Computed values

Formula, Symmetry, Method, Remark, Result
Lu2S2Te, Immm, PBEsol, doubtful, "lattice thermal conductivity (κxx + κyy + κzz)/3 at 300 K 3.429 W/(m·K); isotopically pure lattice thermal conductivity κ_pure at 300 K, averaged over x, y and z 3.449 W/(m·K)"
InTl2Cs3O6, "C2/m, monoclinic", r²SCAN, -, unit cell dimension a 6.072 Å; unit-cell parameter b 10.52 Å; unit-cell parameter c 7.005 Å; calculated density 7.891 g/cm3; mean nearest-neighbour distance 2.452 Å; lattice angle β of the conventional cell 106.8 °
AlCuNiSr, "R3m, rhombohedral", HSE06, -, calculated energy gap 0.00 eV
Fr2MoOI5, I4mm, HISS, not the ground state; without LO-TO splitting, highest optical phonon frequency at Γ 1064 cm-1